First-principles data

Calculations on cubic ordered Ga0.75Al0.25N (space group #215) ([001] axis strained uniaxially by -0.8%) with DFT (r2SCAN) yield a density of 5.439 g/cm³, a mean distance to the nearest neighbour of 1.913 Å, a shortest distance from N to its first shell of neighbours of 1.890 Å, a longest distance from N to its first shell of neighbours of 1.950 Å and a mean transverse strain of 0.283 %. Calculations on rhombohedral Ga7NSb6 (space group #160) with r²SCAN+SOC (remark: doubtful: it includes the strain energy of another functional's geometry) yield an energy of formation of -0.05 eV per atom. With DFT-LDA, we obtain for orthorhombic CuAlSeTe (space group #24) an energy of formation of -0.44 eV per atom. With TM, we obtain for hexagonal Sc2AsTe (space group #194) (under biaxial strain of -2% in the (0001) plane) a density of states within about 0.2 eV of the Fermi level of 0.502 states/eV per atom, an energy relative to the unstrained cell of 8.004 meV/atom and a mean in-plane stress, positive in tension of -2.815 GPa.